Computed values

1. Ca3Ag2F8 in P2/m, (100) surface, 20.0 Å film: r2SCAN+SOC (remark: doubtful: it includes the strain energy of another functional's geometry) E$_{surf}$ 0.31 J m-2
2. tetragonal Ti$_{4}$FeZn in P4/mmm, (110) slab, 10.4 Å film: HISS (remark: doubtful: it includes the strain energy of another functional's geometry) E$_{surf}$ 2.48 J m-2